{"formula": "Cu2InSeS2", "sg": "Cc, monoclinic", "case": "(010)-oriented surface, 11.6 Å film", "xc": "PBEsol", "surface energy γ [J m⁻²]": 0.56}
{"formula": "Hf2TiN", "sg": "Immm", "case": "(100) surface, 11.3 Å film", "xc": "HSE12s", "remark": "doubtful: it includes the strain energy of another functional's geometry", "surface energy γ [J m⁻²]": 2.65}
{"formula": "ScZrZn2", "sg": "Cmcm, orthorhombic", "case": "(010)-oriented surface, 14.0 Å film", "xc": "r2SCAN+D3(BJ)-ATM", "theoretical band gap [eV]": 0.00}
{"formula": "RuIr2Co9", "sg": "P-6m2", "xc": "LDA", "DOS within ~0.4 eV of E_F [states/eV per atom]": 1.247, "spin polarization P close to the Fermi level [%]": -7.94, "maximum spin magnetic moment on a single atom [μ_B]": 1.637}
{"formula": "MgCd3SeTe3", "sg": "Pmm2, orthorhombic", "case": "neutral Cd vacancy (site 2 of 3), 32-atom cell, from the pure elements", "xc": "r²SCAN", "E_f [eV]": 3.27}
{"formula": "Sn3S4Se2", "sg": "C2/m", "case": "sheet, 2 layers", "xc": "LDA", "theoretical band gap [eV]": 0.85}
{"formula": "cubic BAs", "sg": "F-43m, cubic", "xc": "LDA", "theoretical band gap [eV]": 1.11, "experimental value": "band gap = 1.82 eV (zincblende)"}
{"formula": "K2NaNbO4", "sg": "I-4, tetragonal", "xc": "r²SCAN", "remark": "doubtful", "directionally averaged hole effective mass (harmonic mean) [mₑ]": 4.415}
{"formula": "CsMnBr3", "sg": "P63/mmc", "case": "(10-10) surface, 19.6 Å film", "xc": "r2SCAN+rVV10", "remark": "not the ground state", "electron affinity (EA) [eV]": 2.70}
{"formula": "ZrTiPdIn", "sg": "P4mm, tetragonal", "case": "(110)-oriented surface, 8.5 Å film", "xc": "r2SCAN+SOC", "work function φ [eV]": 4.01}
{"formula": "Sc2GaAlN4", "sg": "Pm", "case": "Cd substituting for Ga, 1 in 4", "xc": "HSE06", "ΔE_sub [eV]": 3.71}
{"formula": "B2 MnPd", "case": "Ir replacing Pd, 1 in 16", "xc": "r2SCAN+rVV10", "DOS within ~0.4 eV of E_F [states/eV per atom]": 0.438, "net spin magnetization integrated over the cell [μ_B]": 0.000, "maximum spin magnetic moment on a single atom [μ_B]": 4.249}